r2SCANh gives AgLiB2S4 in I-4 a computed energy gap of 2.96 eV.